DFT results

transition-state theory on HSE06-D3(BJ)//r²SCAN+rVV10 gives the reaction [C2H2N3]* + Hf(NMe2)4 → NMe2* + [C2H2N3]Hf(NMe2)3 (Hf(NMe2)4 = tetrakis(dimethylamido)hafnium) at a full inhibitor layer of 1,2,4-triazole (bound by triazole + OH* → C2H2N3* + H2O; 3.4 per nm²), less one molecule per cell, on amorphous SiO2 surface with an OH density of 4.1 nm⁻² (in-plane cell area 1.45 nm², pressure of the gas 10 Pa) (remark: not checked against measurements; one patch of a glass that a learned potential made; the slab has a lower form; with estimated vibrations) a log10 k_fwd (k_fwd in s⁻¹, adsorbed reactant) at 250 °C of 9.1.